Calculated properties

1. AlN (aluminum nitride), N-site O neighboring Al-site Ca (ON–CaAl), charge +1, spin 1/2, about C1 symmetry, nucleus: N with 4 Al at 1.86 to 1.90 Å, 2.8 Å from the atom with the most spin: PBEsol on HSE06 geometries ¹⁴N isotropic hyperfine coupling constant 2.19 MHz, nitrogen-14 anisotropic hyperfine parameter (A∥ − a)/2 3.93 MHz, quadrupolar coupling constant CQ for nitrogen-14 0.24 MHz, net spin within the atom's Voronoi cell 0.074 electrons
2. GaN (gallium nitride), N-site F neighboring Ga-site Ca (FN–CaGa), charge 0, spin 1/2, about C1 symmetry, nucleus: N with 4 Ga at 1.93 to 1.95 Å, 4.84 Å from the atom with the most spin: HSE (remark: this charge is never the stable one) ¹⁴N isotropic hyperfine coupling constant 4.66 MHz, nitrogen-14 anisotropic hyperfine parameter (A∥ − a)/2 0.47 MHz, quadrupolar coupling constant CQ for nitrogen-14 -0.18 MHz, electric field gradient asymmetry parameter 0.25, net spin within the atom's Voronoi cell 0.010 electrons, integrated s spin density inside the atomic PAW sphere 0.002 electrons